Task: estimate the r²SCAN+U result for Cu3Fe4CmO12 (space group Im-3).
Answer: mean Bader effective charge Q_B of Cu 1.28 e, mean Bader effective charge Q_B of Fe 1.93 e, mean net Bader charge per curium atom 2.16 e and mean Bader effective charge Q_B of O -1.14 e

Task: estimate the r²SCAN+rVV10 result for Bi2InSr2 (space group Cmc21).
Answer: K_0 29 GPa

Q: What does r²SCAN give for CrLi3O4Cl (space group P4/nmm)?
A: The average volume per atom is 12 A^3/atom.

Q: What does r²SCAN give for Sc4O5 (space group I4/m)?
A: The N(E_F) is 0.33 per eV per atom.

Q: What does r²SCAN give for FeNbB4 (space group Pbam)?
A: The unscreened plasma frequency is 2.67 eV, the v_F,rms is 2.48 ×10⁵ m/s, the λ × ρ_0 is 18.5 ×10⁻¹⁶ Ω m², the ħω_p,min is 2.30 eV, the plasma frequency along the direction where it is highest is 3.09 eV and the product of bulk resistivity and mean free path (ρ_0λ) along the optimal axis is 14.7 ×10⁻¹⁶ Ω m².

Task: estimate the r²SCAN+U result for NaNiScF6 (space group P-31c).
Answer: effective density of states in the valence band at room temperature 3.6e+21 cm⁻³, separation of the two highest valence bands in the VBM spin channel 0.00 eV and absolute energy difference between the majority- and minority-spin VBMs 0.17 eV

Task: estimate the r²SCAN+rVV10 result for C22H24Cd2N6O14 (space group P-1).
Answer: mean Bader effective charge Q_B of N -0.99 e, mean Bader effective charge Q_B of H 0.33 e, mean Bader effective charge Q_B of Cd 1.39 e, mean Bader effective charge Q_B of C 0.58 e and mean Bader effective charge Q_B of O -1.25 e

Task: estimate the r²SCAN + SOC result for MoCrLaO6 (space group P-31c).
Answer: Cr orbital magnetic moment (spin quantization axis along c) -0.028 Bohr magnetons, Mo orbital magnetic moment (spin quantization axis along c) -0.007 Bohr magnetons, m_orb(Cr) for M ∥ [1 −1 0] -0.026 Bohr magnetons and m_orb(Mo) for M ∥ [1 −1 0] -0.004 Bohr magnetons